| Formula | Case | Method | Remark | Exit angle of the reflected Ar (from the normal) [degrees] | Scattering angle of the reflected Ar (from its incident direction) [degrees] |
|---|---|---|---|---|---|
| graphite(0001) | one impact of a neutral 5 eV Ar atom, incident at 45° from the normal, on a line that passes 1.42 Å from C at the top and 0.43 Å from C at the top, slab at 0 K | r²SCAN molecular dynamics | not checked against measurements; one trajectory, not a mean | 59 | 76 |